Calculated properties

We ran r²SCAN on GaAl4Sb5 (space group I-4) and found that its ρ_calc is 4.437 g/cm³, its mean nearest-neighbour distance is 2.669 Å, its lattice parameter a is 9.763 Å, its lattice constant c is 6.175 Å and its avg. NN distance at the Sb site (4 neighbors) is 2.674 Å.
We ran r²SCAN on CuAu2Ge4 (space group R-3m) and found that its ρ_calc is 9.507 g/cm³, its mean nearest-neighbour distance is 2.580 Å, its lattice parameter a is 4.120 Å, its lattice constant c is 26.66 Å and its mean radius of the first coordination shell around the germanium site is 2.880 Å.
When GaInTe2 (space group P3m1) is calculated with HSE06+D3, the ρ_calc is 5.396 g/cm³, the mean nearest-neighbour distance is 2.691 Å, the lattice parameter a is 4.200 Å, the lattice constant c is 17.72 Å and the avg. NN distance at the Te site (3 neighbors) is 2.761 Å.
When tantalum disulphide (space group Pa-3) is calculated with r2SCAN+D3(BJ), the ρ_calc is 7.404 g/cm³, the mean nearest-neighbour distance is 2.473 Å, the lattice parameter a is 6.035 Å and the minimum distance from Ta to any other atom is 2.473 Å. Experiment gives TaS2 (trigonal) a density of 7.1 g/cm³ (powder, pyknometric).
We ran GGA-PBEsol on USbS (space group I4/mmm) and found that its ρ_calc is 9.851 g/cm³, its mean nearest-neighbour distance is 2.720 Å, its lattice parameter a is 3.990 Å, its lattice constant c is 16.59 Å and its avg. NN distance at the Sb site (8 neighbors) is 3.056 Å.
When C10H12N4O5Te (space group P1) is calculated with HSE06+D3, the ρ_calc is 2.134 g/cm³, the mean nearest-neighbour distance is 1.165 Å, the lattice parameter a is 5.311 Å, the cell parameter along the b axis is 7.057 Å, the lattice constant c is 9.210 Å and the avg. NN distance at the Te site (2 neighbors) is 2.089 Å.
We ran r²SCAN on Ti2CrRuN4 (space group P3m1) and found that its ρ_calc is 6.768 g/cm³, its mean nearest-neighbour distance is 2.069 Å, its lattice parameter a is 2.854 Å, its lattice constant c is 10.60 Å and its avg. NN distance at the Ti site (6 neighbors) is 2.113 Å.
We ran HSE06+D3 on CaSrP2Te3Se3 (space group P1) and found that its ρ_calc is 4.245 g/cm³, its mean nearest-neighbour distance is 2.437 Å, its lattice parameter a is 7.057 Å, its cell parameter along the b axis is 7.189 Å, its lattice constant c is 8.126 Å and its avg. NN distance at the Sr site (6 neighbors) is 3.240 Å.
We ran GGA-PBEsol on Pd7CoB4 (space group Amm2) and found that its ρ_calc is 10.51 g/cm³, its mean nearest-neighbour distance is 2.184 Å, its lattice parameter a is 7.531 Å, its cell parameter along the b axis is 4.713 Å, its lattice constant c is 7.542 Å and its avg. NN distance at the Pd site (15 neighbors) is 2.689 Å.
We ran GGA-PBEsol on PtW2Ta (space group Fm-3m) and found that its ρ_calc is 19.27 g/cm³, its mean nearest-neighbour distance is 2.751 Å, its lattice parameter a is 6.353 Å and its avg. NN distance at the Pt site (8 neighbors) is 2.751 Å.
When Pb2HfBaO6 (space group P4mm) is calculated with HSE06, the ρ_calc is 9.245 g/cm³, the mean nearest-neighbour distance is 2.203 Å, the lattice parameter a is 4.184 Å and the lattice constant c is 8.475 Å.
We ran HSE06 on RbCsI2O6 (space group Pm) and found that its ρ_calc is 4.697 g/cm³, its mean nearest-neighbour distance is 2.070 Å, its lattice parameter a is 4.632 Å, its cell parameter along the b axis is 6.565 Å, its lattice constant c is 6.606 Å and its β (conventional cell) is 90.64 deg.
We ran GGA-PBEsol on titanium(IV) carbide (space group P-6m2) and found that its ρ_calc is 4.730 g/cm³, its mean nearest-neighbour distance is 2.194 Å, its lattice parameter a is 3.013 Å, its lattice constant c is 2.674 Å and its avg. NN distance at the Ti site (6 neighbors) is 2.194 Å. In the lab, TiC (Fm-3m) shows a density of 4.92 g/cm³ (298 K).
When In2Cu2NiRhZr2 (space group P-4m2) is calculated with r²SCAN, the ρ_calc is 8.926 g/cm³, the mean nearest-neighbour distance is 2.753 Å, the lattice parameter a is 4.512 Å, the lattice constant c is 6.405 Å and the avg. NN distance at the Rh site (8 neighbors) is 2.786 Å.
When SnTaMo2S8 (space group Amm2) is calculated with rVV10, the ρ_calc is 5.061 g/cm³, the mean nearest-neighbour distance is 2.476 Å, the lattice parameter a is 12.16 Å, the cell parameter along the b axis is 6.904 Å, the lattice constant c is 11.69 Å and the avg. NN distance at the Ta site (6 neighbors) is 2.509 Å.
When cubic niobium-three-tin (+1.6% uniaxial deformation along [001]) is calculated with r²SCAN, the ρ_calc is 8.821 g/cm³, the mean nearest-neighbour distance is 2.692 Å, the shortest Sn nearest-neighbour distance is 2.959 Å, the longest Sn–neighbour distance in the first coordination sphere is 2.983 Å and the average lateral strain is -0.654 %. In experiments on unstrained Nb3Sn (Cr3Si type, Pm-3n), the density is 8.92 g/cm³ (from X-ray cell, X-ray density).
We ran r²SCAN on HgSnPb2Te4 (space group P2/m) and found that its ρ_calc is 7.939 g/cm³, its mean nearest-neighbour distance is 3.155 Å, its lattice parameter a is 7.813 Å, its cell parameter along the b axis is 4.509 Å, its lattice constant c is 7.860 Å and its β (conventional cell) is 110.0 deg.
We ran r²SCAN on GaNbF3 (space group Pm-3m) and found that its ρ_calc is 4.786 g/cm³, its mean nearest-neighbour distance is 2.295 Å, its lattice parameter a is 4.240 Å and its avg. NN distance at the Nb site (6 neighbors) is 2.120 Å.
We ran r²SCAN on Ir2Ti4Si3Ge (space group Cm) and found that its ρ_calc is 8.215 g/cm³, its mean nearest-neighbour distance is 2.460 Å, its lattice parameter a is 12.29 Å, its cell parameter along the b axis is 7.840 Å, its lattice constant c is 8.692 Å and its β (conventional cell) is 135.0 deg.
When ZnAuAgSiS4 (space group I-4) is calculated with HSE06, the ρ_calc is 5.258 g/cm³, the mean nearest-neighbour distance is 2.268 Å, the lattice parameter a is 5.299 Å, the lattice constant c is 11.84 Å and the avg. NN distance at the S site (4 neighbors) is 2.397 Å.
We ran r²SCAN on Au2In3P5 (space group P4/mmm) and found that its ρ_calc is 7.050 g/cm³, its mean nearest-neighbour distance is 2.480 Å, its lattice parameter a is 3.596 Å, its lattice constant c is 16.27 Å and its avg. NN distance at the Au site (5 neighbors) is 2.604 Å.
When Tl2Ga2S3Te (space group Pm) is calculated with r²SCAN, the ρ_calc is 6.184 g/cm³, the mean nearest-neighbour distance is 2.498 Å, the lattice parameter a is 5.035 Å, the cell parameter along the b axis is 3.949 Å, the lattice constant c is 10.43 Å and the β (conventional cell) is 91.31 deg.
We ran GGA-PBEsol on Co2Pt2Ni (space group Imm2) and found that its ρ_calc is 15.08 g/cm³, its mean nearest-neighbour distance is 2.456 Å, its lattice parameter a is 2.634 Å, its cell parameter along the b axis is 3.561 Å, its lattice constant c is 13.31 Å and its avg. NN distance at the Ni site (12 neighbors) is 2.583 Å.
We ran r²SCAN on Mo2HfN2 (space group Immm) and found that its ρ_calc is 11.07 g/cm³, its mean nearest-neighbour distance is 2.184 Å, its lattice parameter a is 3.023 Å, its cell parameter along the b axis is 4.330 Å, its lattice constant c is 9.134 Å and its avg. NN distance at the Mo site (4 neighbors) is 2.181 Å.